DFT results

formula  symmetry  theory  result
SnSi2As4  P-42m  r²SCAN  As quadrupolar coupling constant C$_Q$ (absolute value) 70.1 MHz; frequency of the uppermost As NQR line 35.0 MHz
ScCoSn intermetallic  #62  r²SCAN  Co quadrupolar coupling constant C$_Q$ (absolute value) 49.5 MHz; frequency of the uppermost Co NQR line 10.2 MHz; principal component of the electric field gradient at the tin site 8.76 ×10²¹ V/m²; electric field gradient asymmetry η at the tin nucleus 0.45